DFT results

* NiCu2Al4 in Cmmm, on the lattice of IrCu2Al4: DFT (PBEsol) Debye temperature Θ<sub>D</sub> from the average sound velocity 506.8 K
* orthorhombic scandium disilicide in Cmcm: DFT (PBEsol) Debye temperature Θ<sub>D</sub> from the average sound velocity 630.0 K